Computed values

Task: estimate the transition-state theory on rev-vdW-DF2//r2SCAN+rVV10 result for bis(ethylcyclopentadienyl)ruthenium adsorbed on a full inhibitor layer of (dimethylamino)trimethylsilane (bound by SiMe3(NMe2) + H* → SiC3H9* + C2H7N; 2.7 per nm²) on a-Al2O3 with a surface OH coverage of 7.2 per nm² (1.11 nm² surface unit cell, gas-phase pressure of 10 Pa) (remark: not checked against measurements; one patch of a glass that a learned potential made; the slab has a lower form; with estimated vibrations).
Answer: log10 of the equilibrium fractional coverage by the intact molecule, ignoring reactions (250 °C) -8.4

Q: What does transition-state theory on optB88-vdW//r2SCAN+rVV10 give for MoOF4 adsorbed on a full inhibitor layer of aniline (bound by aniline → C6H6N* + ½ H2; 2.6 per nm²) on bare Mo(110) (1.54 nm² cell, gas at 10 Pa) (remark: not checked against measurements; each molecule is taken to wait as the bound ion; its electronic state is in doubt; the adsorbed precursor is ionized, so this holds only at about one per cell; with estimated vibrations)?
A: The log10 of the equilibrium fractional coverage by the intact molecule, ignoring reactions (400 °C) is -0.4.

Q: What does transition-state theory on rev-vdW-DF2//r2SCAN+rVV10 give for HfCl4 adsorbed on a full inhibitor layer of butylphosphonic acid (bound by BuPO3H2 → PC4H10O3* + ½ H2; 5.4 per nm²) on bare Cu(111) slab (1.48 nm² surface unit cell, gas-phase pressure of 10 Pa) (remark: not checked against measurements; with estimated vibrations)?
A: The log10 of the equilibrium fractional coverage by the intact molecule, ignoring reactions (250 °C) is -10.8.

Task: estimate the transition-state theory on rev-vdW-DF2//r2SCAN+rVV10 result for (dimethylamino)dimethyl(octyl)silane adsorbed on methylated a-SiO2 (SiOCH model) with 2.8 Si-CH3 and 1.4 OH per nm² (2.90 nm² surface unit cell, gas-phase pressure of 10 Pa) (remark: not checked against measurements; one patch of a glass that a learned potential made; the slab may have a lower form).
Answer: log10 of the equilibrium fractional coverage by the intact molecule, ignoring reactions (250 °C) -8.0

Q: What does transition-state theory on rev-vdW-DF2//r2SCAN+rVV10 give for Mo(CO)6 adsorbed on a full inhibitor layer of CF3COOH (bound by CF3COOH + NH2* → C2O2F3* + NH3; 3.4 per nm²), less one molecule per cell, on amorphous Si3N4, surface groups: 4.3 NH2/nm² + 4.3 NH/nm² (1.16 nm² surface unit cell, gas-phase pressure of 10 Pa) (remark: not checked against measurements; one patch of a glass that a learned potential made; the slab has a lower form; with estimated vibrations)?
A: The log10 of the equilibrium fractional coverage by the intact molecule, ignoring reactions (250 °C) is -8.3.

Task: estimate the transition-state theory on rev-vdW-DF2//r2SCAN+rVV10 result for H2 adsorbed on bare TiN(100) (1.16 nm² cell, gas at 10 Pa) (remark: not checked against measurements).
Answer: log10 of the equilibrium fractional coverage by the intact molecule, ignoring reactions (250 °C) -8.7

Q: What does transition-state theory on rev-vdW-DF2//r2SCAN+rVV10 give for 1,3-diisopropylimidazol-2-ylidene adsorbed on bare W(110) slab (1.13 nm² surface unit cell, gas-phase pressure of 10 Pa) (remark: this method missed its lab check on desorption)?
A: The log10 of the equilibrium fractional coverage by the intact molecule, ignoring reactions (250 °C) is 0.0.

Q: What does transition-state theory on r2SCAN+rVV10 give for MoO2Cl2 adsorbed on a full inhibitor layer of acetylacetone (enol) (bound by Hacac → C5H7O2* + ½ H2; 2.5 per nm²) on bare Ru(0001) slab (1.57 nm² surface unit cell, gas-phase pressure of 10 Pa) (remark: not checked against measurements; with estimated vibrations)?
A: The log10 of the equilibrium fractional coverage by the intact molecule, ignoring reactions (400 °C) is -5.3.